Simulation summary

We ran r²SCAN on Ag3Sc3HfSe8 (space group R-3m, rhombohedral) and found that its hole eff. mass (ab plane) is 0.30 m_e and its c-axis hole mass mh,c is 0.90 m_e.
When EuHfO3 (space group Imma, orthorhombic) is calculated with r²SCAN, the c-axis hole mass mh,c is 34 m_e.
We ran r²SCAN on InSbO4 (space group P2_1/c, monoclinic) and found that its mh* (15° from a) is 3.9 m_e, its effective mass of holes in the b direction is 8.8 m_e and its effective mass of holes at 15° to the ab-plane normal is 14 m_e.
When CoPtTeO6 (space group P4_2nm, tetragonal) is calculated with r2SCAN+U, the hole eff. mass (ab plane) is 15 m_e and the c-axis hole mass mh,c is 6.7 m_e.
When AuScSnTe3 (space group P2_1/m, monoclinic) is calculated with r2SCAN+rVV10, the effective mass of holes in the b direction is 0.18 m_e, the effective mass of holes in the [10−1] direction is 0.29 m_e and the effective hole mass 15° away from the [101] direction is 0.78 m_e.
We ran r²SCAN on SrAlH5 (space group Pbcm, orthorhombic) and found that its c-axis hole mass mh,c is 0.47 m_e, its effective mass of holes in the b direction is 0.57 m_e and its effective mass of holes in the a direction is 1.3 m_e.
We ran r2SCAN+rVV10 on C8H17NO8 (space group P-1) and found that its effective mass of holes in the a direction is 2.1 m_e and its effective mass of holes at 17° to the ab-plane normal is 25 m_e.
We ran r²SCAN on Rb3LiCd2H8 (space group P-3m1, trigonal) and found that its hole eff. mass (ab plane) is 2.5 m_e and its c-axis hole mass mh,c is 1.1 m_e.
When Na4LaNp3Se8 (space group R-3m, rhombohedral) is calculated with r2SCAN+rVV10, the hole eff. mass (ab plane) is 0.96 m_e and the c-axis hole mass mh,c is 26 m_e.
We ran r2SCAN+U on RbFeP2O7 (space group P2_1/c, monoclinic) and found that its effective hole mass 7° away from the [101] direction is 4.7 m_e, its effective mass of holes in the b direction is 8.3 m_e and its effective hole mass 13° away from the [10−1] direction is 9.8 m_e.
We ran r2SCAN+U on tavorite LiFe(SO4)F (space group P-1) and found that its effective mass of holes in the a direction is 42 m_e.
We ran r2SCAN+rVV10 on C4H4Cl4O3 (space group P2_1/c, monoclinic) and found that its hole effective mass mh* at 12° from [001] is 12 m_e, its hole effective mass at 12° from the normal to the bc plane is 26 m_e and its effective mass of holes in the b direction is 50 m_e.
When C10H6O2S2 (space group P2_1/c, monoclinic) is calculated with r2SCAN+rVV10, the effective mass of holes in the b direction is 1.6 m_e, the effective mass of holes at 7° to the ab-plane normal is 7.3 m_e and the mh* (7° from a) is 21 m_e.
When InSnO2F (space group P4mm, tetragonal) is calculated with r2SCAN+rVV10, the hole eff. mass (ab plane) is 1.4 m_e and the c-axis hole mass mh,c is 3.9 m_e.
We ran r²SCAN on Rb2SnW3O12 (space group C2) and found that its effective hole mass 5° away from the [10−1] direction is 3.9 m_e, its effective mass of holes at 25° to the ab-plane normal is 7.4 m_e and its effective mass of holes in the b direction is 8.3 m_e.
When PbSb2O6-type CaSb2O6 (space group P-31m) is calculated with r²SCAN, the hole eff. mass (ab plane) is 8.6 m_e and the c-axis hole mass mh,c is 2.5 m_e.
When Li3SrCuN2 (space group I4_1md, tetragonal) is calculated with r²SCAN, the hole eff. mass (ab plane) is 1.1 m_e.
When ZrTiMoO6 (space group Pc) is calculated with r2SCAN+U, the hole effective mass at 18° from the normal to the bc plane is 1.2 m_e, the effective mass of holes in the b direction is 4.2 m_e and the hole effective mass mh* at 18° from [001] is 5.5 m_e.
We ran r2SCAN+rVV10 on LiBa2CuAs2 (space group P-6m2, hexagonal) and found that its hole eff. mass (ab plane) is 0.24 m_e and its c-axis hole mass mh,c is 1.3 m_e.
When K2Hg2(SO3)Cl4 (space group P2_1/m, monoclinic) is calculated with r²SCAN, the effective mass of holes in the b direction is 0.86 m_e, the hole effective mass mh* at 8° from [001] is 1.7 m_e and the hole effective mass at 8° from the normal to the bc plane is 5.1 m_e.
When LiYSiO4 (space group P2_1/c, monoclinic) is calculated with r²SCAN, the effective hole mass 14° away from the [10−1] direction is 1.6 m_e, the effective hole mass 25° away from the [101] direction is 4.4 m_e and the effective mass of holes in the b direction is 5.8 m_e.
When Pb3SnTe4 (space group P4/mmm, tetragonal) is calculated with r2SCAN+rVV10, the hole eff. mass (ab plane) is 0.10 m_e and the c-axis hole mass mh,c is 0.092 m_e.
When Mn3TeO8 (space group P1, triclinic) is calculated with r2SCAN+U, the hole effective mass mh* at 20° from [001] is 1.2 m_e and the effective hole mass 17° away from the [11−1] direction is 2.9 m_e.
When LaTaO4 (space group Cmc2_1, orthorhombic) is calculated with r²SCAN, the effective mass of holes in the a direction is 1.4 m_e, the c-axis hole mass mh,c is 9.4 m_e and the effective mass of holes in the b direction is 20 m_e.